Computed values

Task: estimate the DFT (r2SCAN) result for AuTi$_{5}$ in P4/mmm.
Answer: average DOS within approximately ±0.2 eV of the Fermi level 1.104 states/eV per atom

Task: estimate the r2SCAN+rVV10 result for I$_{3}$N$_{3}$U$_{2}$ in Pm.
Answer: ΔE$_{f}$ -1.13 eV per atom